Simulation summary

Formula, Symmetry, Method, Remark, Total magnetic moment per atom [μB per atom]
Cu2InGaO4, P-3m1, hybrid DFT (HSE06), -, 0.00
Li2Ti4O9, P21/m, hybrid DFT (HSE06), -, 0.00
ScCoBC, P4/nmm, DFT (PBEsol), the magnetic order is undecided, 0.00
Pt2SnO6, P2/m, hybrid DFT (HSE06), -, 0.00
K3Mo2O7, I4/mmm, r²SCAN+rVV10, -, 0.00
Au3Cr7O12, P-62m, r²SCAN+U, the magnetic order is undecided, 0.00
Sc2W4Si3C3, C2/m, DFT (r2SCAN), -, 0.00
Y2AgGe3, P-6m2, DFT (r2SCAN), -, 0.00
MgCoMo4O8, F-43m, r²SCAN+U, -, 0.00
Y4TaN5, I4, DFT (r2SCAN), -, 0.00
InSn2Te2Se, Imm2, DFT (r2SCAN), -, 0.00
Sr3BN3, P4/mmm, DFT (r2SCAN), -, 0.00
KNi2Ir3S8, C2/m, DFT (LDA), -, 0.00
PbLuBi3Si3O13, P63, DFT (r2SCAN), -, 0.00
Ba2InUS6, P2_1/c, DFT (r2SCAN), -, 0.00
Ag4Au3Zn, P4/mmm, DFT (r2SCAN), -, 0.00